Calculated properties

formula & symmetry & case & functional & remark & result \\
\hline
Co3CuAl4 & P2/m & +2.4% uniaxial strain along [001] & DFT-LDA & - & density of states within about 0.2 eV of the Fermi level 0.532 states/eV per atom \\
orthorhombic InNiRhMn & No. 47 & - & HSE & - & density of states within about 0.2 eV of the Fermi level 0.202 states/eV per atom; spin polarisation near the Fermi level 4.17 %; largest spin moment on one atom 4.282 μB \\
TiS2 & P63/mmc & - & vdW-DF-cx & - & density of states within about 0.2 eV of the Fermi level 0.386 states/eV per atom \\
SrPdAs & P-6m2 & on the lattice of BaPdAs & SOGGA & - & density of states within about 0.2 eV of the Fermi level 0.475 states/eV per atom; mean Fermi velocity 6.073 10⁵ m/s \\
hexagonal Ni5Ir & No. 189 & - & r²SCAN & - & density of states within about 0.2 eV of the Fermi level 1.218 states/eV per atom; spin polarisation near the Fermi level -73.63 %; largest spin moment on one atom 0.856 μB; orbital moment of the most magnetic element 0.102 μB \\
tetragonal ordered MnS0.5Te0.5 & No. 122 & - & DFT-LDA & not the ground state & density of states within about 0.2 eV of the Fermi level 0.634 states/eV per atom; spin polarisation near the Fermi level -47.55 %; largest spin moment on one atom 4.116 μB \\
hexagonal FeTiGe & No. 194 & - & optB88-vdW & - & density of states within about 0.2 eV of the Fermi level 0.860 states/eV per atom \\
Hf3Mn2Ag & P4/mmm & at 10 GPa & HSE & - & density of states within about 0.2 eV of the Fermi level 0.367 states/eV per atom \\
TiWSeS3 & - & two-dimensional crystal & SOGGA & - & density of states within about 0.2 eV of the Fermi level 0.591 states/eV per atom \\
orthorhombic Al4CuRu3 & No. 65 & - & SCAN & - & density of states within about 0.2 eV of the Fermi level 0.258 states/eV per atom \\
B2 CoGa & Pm-3m & - & WC & - & density of states within about 0.2 eV of the Fermi level 0.716 states/eV per atom; mean Fermi velocity 2.605 10⁵ m/s \\
rhombohedral Sn2As2Se & No. 166 & - & r2SCAN+D3(BJ) & - & density of states within about 0.2 eV of the Fermi level 0.495 states/eV per atom \\
C11b NbSi2 & - & +2.25% shear, axes [100] and [001] & GGA-PBEsol & - & density of states within about 0.2 eV of the Fermi level 0.313 states/eV per atom; mean Fermi velocity 6.752 10⁵ m/s; energy relative to the unstrained cell 4.100 meV/atom; shear stress 4.136 GPa \\
TaRu2P2 & P-3m1 & - & GGA-PBEsol & - & density of states within about 0.2 eV of the Fermi level 0.726 states/eV per atom \\
monoclinic In4CuAg2 & No. 12 & - & r²SCAN & - & density of states within about 0.2 eV of the Fermi level 0.361 states/eV per atom \\
MoNb2S6 & - & two-dimensional crystal & r²SCAN & - & density of states within about 0.2 eV of the Fermi level 0.688 states/eV per atom \\